{"compound": "solid W(C5H4tBu)2Cl2", "system": "molecular crystal, space group P21, hypothetical packing copied from the Mo analogue", "method": "PBE0-D4//rev-vdW-DF2", "remark": "the same calculation in rev-vdW-DF2 missed its lab check on differences between like compounds", "sublimation energy at 0 K without ZPE [kJ mol⁻¹]": 131.2, "solid-to-gas enthalpy change at 298 K [kJ mol⁻¹]": 126.0, "van der Waals (D4) contribution to the static-lattice sublimation energy [kJ mol⁻¹]": 122.1}